Simulation summary

compound & system & theory & remark & bond length C-F [Å] & bond length C-C [Å] & bond length C-N (to the surface) [Å] & height above the adsorbate-free surface's top heavy atom [Å] \\
\hline
adsorbate-free β-Si$_3$N$_4$(0001) & C atom (in C2F3; bonded to F and C, and to N of the surface) of reacted hexafluorobutadiene (split into C2F3 (on N and Si), C2F2 (on N and Si) and F (on Si)), coverage 0.67 per nm² & r2SCAN+rVV10 & the surface is metastable, as it has a lower form; other products may be lower & 1.31 & 1.53 & 1.28 & 0.9 \\